DFT results

| formula | space group | theory | result |
|---|---|---|---|
| Sr2NiPtO6 | No. 14 | r2SCAN+U | Sr 4d PDOS at E_F (states/eV/Sr atom) 0.060; Ni 3d PDOS at E_F (states/eV/Ni atom) 0.19; Pt 5d PDOS at E_F (states/eV/Pt atom) 1.06; O 2p PDOS at E_F (states/eV/O atom) 0.32 |
| ZrVCo4 | F-43m | r2SCAN meta-GGA | real part of the dielectric function at 633 nm -4.5; imaginary relative permittivity (2nk) at 633 nm 25 |
| SrMgAu2Si | No. 119 | r2SCAN meta-GGA | density of states at the Fermi energy including spin-orbit interaction 0.46 per eV per atom |
| CePdIn5 | No. 123 | r2SCAN meta-GGA | ρλ along the worst axis 23.2 ×10⁻¹⁶ Ω m² |